Simulation summary

Crystal & Symmetry & System & Theory & Remark & Result \\
\hline
CNNbTa & P-6, #174 & (11-20)-plane biaxial strain: +1.5% & MACE-MPA-0 (machine-learned potential) & - & energy relative to the unstrained cell 5.861 meV/atom; mean in-plane stress, positive in tension 5.219 GPa \\
cubic double perovskite barium magnesium tungstate & - & (001)-plane biaxial strain: +1.6% & optB88-vdW & - & energy relative to the unstrained cell 4.829 meV/atom; mean in-plane stress, positive in tension 3.460 GPa \\
hexagonal molybdenum phosphide & - & -2.4% uniaxial deformation along [0001], cell otherwise fixed & SevenNet-0 (machine-learned potential) & - & energy relative to the unstrained cell 12.30 meV/atom; uniaxial stress, positive in tension -11.53 GPa \\
AlGa$_6$Sb$_7$ & Imm2, #44 & (001)-plane biaxial strain: +1% & MACE-MPA-0 (machine-learned potential) & - & energy relative to the unstrained cell 1.206 meV/atom; mean in-plane stress, positive in tension 0.641 GPa \\
CoMoRuTi$_3$ & P4mm, #99 & (001)-plane biaxial strain: -0.5% & MACE-MPA-0 (machine-learned potential) & - & energy relative to the unstrained cell 0.786 meV/atom; mean in-plane stress, positive in tension -1.736 GPa \\
In2PAs & P-4m2 & +6.75% shear strain between [001] and [100] & SevenNet-l3i5+D3(BJ) (machine-learned potential) & - & energy relative to the unstrained cell 13.06 meV/atom; shear stress 2.309 GPa \\
t-selenium & - & (10-10)-plane biaxial strain: +1.6% & vdW-DF-cx & - & energy relative to the unstrained cell 2.541 meV/atom; mean in-plane stress, positive in tension 1.091 GPa \\
BST50 (BaSrTi$_2$O$_6$) & Imm2, #44 & +2.4% uniaxial deformation along [100], cell otherwise fixed & GGA-PBEsol & - & energy relative to the unstrained cell 5.589 meV/atom; uniaxial stress, positive in tension 6.022 GPa \\
LaTa3O9 & C2/m & +1.6% uniaxial strain along [001], other dimensions held & GGA-PBEsol & - & energy relative to the unstrained cell 3.345 meV/atom; uniaxial stress, positive in tension 5.105 GPa \\
rhombohedral Sb & R-3m & -2% biaxial strain in the (0001) plane & GGA-PBE & - & energy relative to the unstrained cell 6.677 meV/atom; mean in-plane stress, positive in tension -1.575 GPa \\
CaBe2Ge2-type As$_2$Pt$_2$Sr & - & ε_[100] = -0.75%, uniaxial & GGA-PBE & - & energy relative to the unstrained cell 0.253 meV/atom; uniaxial stress, positive in tension -0.465 GPa \\
Zr3Ti3In2C2 & P-4m2 & +0.75% biaxial strain in the (001) plane & MACE-MPA-0 (machine-learned potential) & - & energy relative to the unstrained cell 1.516 meV/atom; mean in-plane stress, positive in tension 1.854 GPa \\
BiTaTe$_4$ & Pmn2$_1$, #31 & (001)-plane biaxial strain: -1.6% & CHGNet 0.3.0+D3(BJ) (machine-learned potential) & - & energy relative to the unstrained cell 0.824 meV/atom; mean in-plane stress, positive in tension -0.306 GPa \\
TaNbSe5 & Cm & -1.5% uniaxial strain along [001] & MACE-MPA-0 (machine-learned potential) & - & energy relative to the unstrained cell 0.363 meV/atom; uniaxial stress, positive in tension -0.217 GPa \\
ordered Hf$_{0.75}$Zr$_{0.25}$O$_2$ & P-42m, #111 & ε_[001] = +2%, uniaxial & GGA-PBE & - & energy relative to the unstrained cell 3.146 meV/atom; uniaxial stress, positive in tension 4.495 GPa \\
Fe4CoPt2Ni & Amm2 & +5.4% shear strain between [001] and [010] & EAM (force field) & - & energy relative to the unstrained cell -9.044 meV/atom; shear stress -3.484 GPa \\
ordered MoS$_{0.5}$Se$_{1.5}$ & - & 2D form, uniaxially strained in-plane by +2%, normal to a shortest lattice vector & PBE+rVV10L & - & energy relative to the unstrained cell 4.060 meV/atom; uniaxial stress, positive in tension 2.117 N/m \\
Mo$_2$W$_5$ & Fmmm, #69 & ε_[010] = +3.6%, uniaxial & MACE-MPA-0 (machine-learned potential) & - & energy relative to the unstrained cell 21.84 meV/atom; uniaxial stress, positive in tension 11.95 GPa \\
ordered In$_{0.4}$Ga$_{0.6}$As & I-4m2, #119 & ε_[110] = +0.75%, uniaxial & MACE-MPA-0 (machine-learned potential) & - & energy relative to the unstrained cell 0.169 meV/atom; uniaxial stress, positive in tension 0.282 GPa \\
GeBiSbTe₄ & - & two-dimensional (2D) nanosheet, +1.5% uniaxial strain along a shortest lattice vector & PET-MAD-S 1.6 (machine-learned potential) & - & energy relative to the unstrained cell 1.114 meV/atom; uniaxial stress, positive in tension 1.031 N/m \\
ordered Si$_{0.5}$Sn$_{0.5}$ & Imm2, #44 & (001)-plane biaxial strain: +2.4%, cell clamped out of plane & PW91 & - & energy relative to the unstrained cell 12.03 meV/atom; mean in-plane stress, positive in tension 2.652 GPa \\
K2NiF4-type dicalcium silicate & I4/mmm, #139 & (110)-plane biaxial strain: +1% & GGA-PBEsol & - & energy relative to the unstrained cell 2.258 meV/atom; mean in-plane stress, positive in tension 3.741 GPa \\
Mg2Cd4ZnS7 & R-3m & +1% biaxial strain in the (0001) plane & PET-OMAD-S (machine-learned potential) & - & energy relative to the unstrained cell 1.609 meV/atom; mean in-plane stress, positive in tension 1.380 GPa \\
Li$_2$NbO$_6$Ta & R-3, #148 & ε_[1-100] = +2.4%, uniaxial & GGA-PBE & - & energy relative to the unstrained cell 3.862 meV/atom; uniaxial stress, positive in tension 5.008 GPa \\
AlW$_2$ & P4$_2$/mnm, #136 & (110)-plane biaxial strain: +0.5% & PET-OMat-S (machine-learned potential) & - & energy relative to the unstrained cell 1.070 meV/atom; mean in-plane stress, positive in tension 2.256 GPa \\
niobium phosphide (NbP) & I4$_1$md, #109 & (001)-plane biaxial strain: +2.25%, cell clamped out of plane & GGA-PBEsol & - & energy relative to the unstrained cell 23.48 meV/atom; mean in-plane stress, positive in tension 10.41 GPa \\
ordered Sn$_{0.5}$Ge$_{0.5}$O$_2$ & Cmmm, #65 & ε_[001] = +3%, uniaxial & PET-MAD-S 1.6 (machine-learned potential) & - & energy relative to the unstrained cell 9.732 meV/atom; uniaxial stress, positive in tension 9.511 GPa \\
ordered ZnS$_{0.5}$Se$_{0.5}$ & P3m1, #156 & (0001)-plane biaxial strain: -1% & GGA-PBE & - & energy relative to the unstrained cell 2.123 meV/atom; mean in-plane stress, positive in tension -1.332 GPa \\
ordered Mg$_{0.25}$Zn$_{0.75}$O & Cm, #8 & (100)-plane biaxial strain: -4.5% & GGA-PBE & doubtful & energy relative to the unstrained cell 34.19 meV/atom \\
GeO$_6$Si$_2$ & C222, #21 & (100)-plane biaxial strain: +1% & SevenNet-0 (machine-learned potential) & - & energy relative to the unstrained cell 1.545 meV/atom; mean in-plane stress, positive in tension 1.659 GPa \\
cubic cesium lead fluoride & Pm-3m, #221 & ε_[111] = +1%, uniaxial & DFT-LDA & - & energy relative to the unstrained cell 0.239 meV/atom; uniaxial stress, positive in tension 0.274 GPa \\
Ru$_3$SiSnY & P-6m2, #187 & (0001)-plane biaxial strain: +3.6%, cell clamped out of plane & PET-OMat-S (machine-learned potential) & - & energy relative to the unstrained cell 40.63 meV/atom; mean in-plane stress, positive in tension 9.137 GPa \\